Calculated properties

Y6PtZn5 in Cmmm, (010) surface, 14.9 Å film by r²SCAN -> E_vac − EF 3.6 eV
tetragonal AuInLaZn2 in I-4m2, lead substituting for indium (Pb_In), 1 in 5 by HSE -> substitutional energy 0.2 eV
triclinic AgCuHgS2Se2Sn in P1 by PET-OMAD-S (machine-learned potential) -> transverse sound velocity vt of the polycrystalline aggregate 1.633 km/s, ΘD (elastic) 190.5 K
rhombohedral Ba2I6KTl in R3, neutral barium vacancy (V_Ba) (site 2 of 2), 30-atom cell, from the pure elements by AM05 (remark: doubtful: it includes the strain energy of another functional's geometry) -> defect formation enthalpy ΔHf 6.2 eV